otherwise H-terminated Si(001)-(2×1) with nonrebonded SB steps, reaction PH3(g) → PH2* + H* (dissociative adsorption) at two neighbouring atoms of a step's edge (bare Si and bare Si), 4.73 nm² surface cell by r2SCAN+rVV10 (remark: not checked against measurements) -> E_ads before reaction (negative = bound) -0.93 eV, energy of the product relative to the separated reactants -2.45 eV
α-quartz SiO2(0001) with 9.7 geminal silanols per nm², etch step (*O)2Si(OH)2 + FNO(g) → (*O)2SiF(OH) + OH(NO)(g) (FNO replacing OH), 1.44 nm² cell by r2SCAN+rVV10 (remark: not checked against measurements) -> E_ads before reaction (negative = bound) -0.34 eV, reaction energy ΔE = E(separated products) − E(separated reactants) -0.20 eV, reaction energy from the separated reactants to the separated products, at the best site found -0.30 eV, reaction energy to the adsorbed products, referenced to the separated reactants, excluding desorption -0.63 eV, energy change on desorption of the gaseous product 0.43 eV
H-terminated Ge(001)-(2×1) except at the reaction site, reaction B(CH3)3(g) → B(CH3)2* + CH3* (dissociative adsorption) at the two atoms of one dimer (bare Ge and bare Ge), 2.56 nm² surface cell by rev-vdW-DF2//r2SCAN+rVV10 (remark: not checked against measurements) -> E_ads before reaction (negative = bound) -0.37 eV, energy of the product relative to the separated reactants -1.02 eV
(100)-(2×1) Si0.5Ge0.5 with one H on each dimer atom, etch step (*Ge)(*GeH)(*Si)SiH + H2O2(g) → (*Ge)(*Si)SiH(OH) + *GeH(OH) (H2O2 breaking the Si-Ge dimer bond), Si site, starting bonds (Å): H 1.49, Si 2.36, Ge 2.40, Ge 2.45, cell 1.22 nm² by rev-vdW-DF2//r2SCAN+rVV10 (remark: not checked against measurements; one random arrangement of the alloy) -> E_ads before reaction (negative = bound) -0.22 eV, E(product) − E(separated reactants) -4.44 eV